First-principles data

When Cd2SSe2TeZn2 (P1) is calculated with LDA (remark: doubtful: it includes the strain energy of another functional's geometry), the mixing energy relative to Zn4SSe2Te and Cd4SSe2Te in the I-4 structure is 2.838 meV atom⁻¹.